Calculated properties

r²SCAN gives F9 H3 Li1 P1 (space group #146) a ρ of 2.31 g cm⁻³, a decomposition energy ΔE_d (compound minus competing phases) of 38 meV per atom and an atomisation energy per atom of 3.78 eV/atom. r2SCAN+U predicts that Na3 O8 V3 (space group #164) has a heat of formation of -2.4 eV/atom. GGA-PBE predicts that CsBiF6 (cesium hexafluorobismuthate) (space group #225) has a ρ of 2.95 g cm⁻³, a decomposition energy ΔE_d (compound minus competing phases) of 5 meV per atom and an atomisation energy per atom of 3.50 eV/atom. r²SCAN predicts that Al4 Li2 O7 (space group #12) has a volume of 8 Å^3/atom. HSEsol gives As1 P3 (space group #160) a heat of formation of 0.2 eV/atom. HSE gives Ag1 Au1 In2 Te4 (space group #111) a theoretical E_g of 1.2 eV. r2SCAN+U gives low-temperature 4H-strontium manganite a total magnetic moment per atom of 0.0 μ_B/atom. r²SCAN gives Tc2 Ti1 (space group #139) a heat of formation of -0.4 eV/atom.